## clean AlN(10-10), Si atom (in C5H16NSi2; bonded to N and 2 C, and to N of the surface) of reacted SiMe3(NHSiMe3) (split into C5H16NSi2 (on Al and N) and CH3 (on Al)), adsorbate coverage of 0.59 per nm²
HSE06 ΔSCF on r2SCAN+rVV10 geometries results
remark: not checked against measurements; other products may be lower
core-level Si 2p3/2 binding-energy shift (relative to Si bonded to N and 3 C in gaseous SiMe3(NHSiMe3)): 0.36 eV